With PBEsol, we obtain for ReTcB4 (C2/m) (-0.75% biaxial strain in the (001) plane) a calculated bandgap energy of 0.00 eV.
Calculations on orthorhombic MnO<sub>2</sub>Zn (Pmc2<sub>1</sub>, No. 26) (under biaxial strain of -3% in the (001) plane) with PBE yield a volume per atom of 12.6 Å^3/atom.